DFT results

Formula & Case & Functional & Remark & Result \\
\hline
gaseous ReI & name: rhenium monoiodide & ωB97X-D3(BJ) & a ground state's spin is unsure & Re-I distance 2.650 Å \\
gaseous ReI4 & name: rhenium tetraiodide & ωB97X-D3(BJ) & - & Re-I distance (center to ligand) 2.531 Å; smallest I-Re-I angle 96 degrees; largest I-Re-I angle 117 degrees \\
gaseous ReI3 & - & PBE0-D3(BJ) & - & Re-I distance (centre to ligand) 2.571 Å; intrinsic atomic orbital charge on the central Re 0.75 e; Bader charge on the central Re 0.92 e \\